Calculated properties

cubic lithium arsenate (Li3AsO4) (No. 218), +1.5% (001) biaxial strain | HSE06 | strong-absorption onset (α = 10 μm⁻¹) 6.813 eV | reflectance R at λ = 589 nm 5.882 % | n(589 nm) 1.640 | Im(ñ) at 589 nm 0.000 | n(193 nm) 1.958 | Im(ñ) at 193 nm 0.008
Pb3MgSe4 (I4/mmm) | r2SCAN | strong-absorption onset (α = 10 μm⁻¹) 1.864 eV | reflectance R at λ = 589 nm 45.49 % | n(589 nm) 4.946 | Im(ñ) at 589 nm 0.970 | n(193 nm) 1.331 | Im(ñ) at 193 nm 1.541
cubic ScKFr2Cl6 (No. 225), cell parameters taken from Fr2KAlCl6 | r2SCAN | strong-absorption onset (α = 10 μm⁻¹) 4.915 eV | reflectance R at λ = 589 nm 8.096 % | n(589 nm) 1.795 | Im(ñ) at 589 nm 0.000 | n(193 nm) 2.250 | Im(ñ) at 193 nm 0.213
cubic YbTlF3 (No. 221) | MS1 | strong-absorption onset (α = 10 μm⁻¹) 4.910 eV | reflectance R at λ = 589 nm 7.996 % | n(589 nm) 1.788 | Im(ñ) at 589 nm 0.000 | n(193 nm) 2.026 | Im(ñ) at 193 nm 0.976